Computed values

## monoclinic Nb5O15Sr4 [C2/m, No. 12], (3 1 1) slab
r2SCAN+rVV10 results
γ_surf: 1.53 J/m²

## trigonal BiIn2Se [P-3m1, No. 164], (01-11) slab
r2SCAN+rVV10 results
γ_surf: 0.37 J/m²

## defect chalcopyrite Al2CdTe4 [I-4, No. 82], (1 1 0) slab
r2SCAN+rVV10 results
remark: may be polar
γ_surf: 0.60 J/m²

## hexagonal Bi5La3Mg [P6_3/mcm, No. 193], (0001) slab
GGA-PBEsol results
γ_surf: 0.67 J/m²

## orthorhombic Hf3InN [Cmcm, No. 63], (0 0 1) slab
r²SCAN results
γ_surf: 1.87 J/m²

## monoclinic Ga2Te3 [Cc, No. 9], (0 2 1) slab
r2SCAN+rVV10 results
γ_surf: 0.49 J/m²

## CaCd4Te5 [P3m1], (11-21) surface
r2SCAN+rVV10 results
γ_surf: 0.36 J/m²

## monoclinic AsSb31Si16Zn16 [C2, No. 5], (1 1 -1) slab
r²SCAN results
γ_surf: 0.62 J/m²

## Ta3Ga2N [P4132], (111) surface
r2SCAN+rVV10 results
γ_surf: 2.31 J/m²

## Mg2TaN3 [C2/m], (131) surface
r²SCAN results
γ_surf: 1.27 J/m²

## orthorhombic Al6CuRu5 [Immm, No. 71], (1 2 3) slab
RPBE results
γ_surf: 1.96 J/m²

## hexagonal BIr [P-6m2, No. 187], (30-31) slab
r²SCAN results
γ_surf: 2.09 J/m²

## monoclinic C16Si15W [Cm, No. 8], (0 0 1) slab
r²SCAN results
remark: may be polar
γ_surf: 2.38 J/m²

## cubic FeNiV6 [Pm-3, No. 200], (2 1 0) slab
r²SCAN results
γ_surf: 2.94 J/m²

## cubic Laves phase Ir2Zr, (2 1 1) slab
r²SCAN results
γ_surf: 2.19 J/m²

## CsPI3 [P21/c], (11-1) surface
r2SCAN+rVV10 results
γ_surf: 0.22 J/m²

## cubic C3Sc4 [I-43d, No. 220], (2 1 1) slab
r²SCAN results
remark: may be polar
γ_surf: 1.96 J/m²

## orthorhombic HfIn3Mg2 [Cmmm, No. 65], (1 1 0) slab
r²SCAN results
γ_surf: 0.93 J/m²

## orthorhombic GeMoTi [Pnma, No. 62], (1 1 2) slab
r²SCAN results
γ_surf: 2.13 J/m²

## Ta2Ni7 [C2/m], (13-1) surface, no spin
r²SCAN results
γ_surf: 2.71 J/m²

## orthorhombic AsInS [Pnma, No. 62], (0 0 1) slab
r2SCAN+rVV10 results
γ_surf: 0.21 J/m²

## tetragonal GaHf2Sb3 [P-4m2, No. 115], (1 1 0) slab
r²SCAN results
γ_surf: 1.04 J/m²

## sillenite-type Bi12GaO20, (2 1 1) slab
r²SCAN results
γ_surf: 0.46 J/m²

## monoclinic AgSb3Sn2 [Cc, No. 9], (0 0 1) slab
r2SCAN+rVV10 results
γ_surf: 0.54 J/m²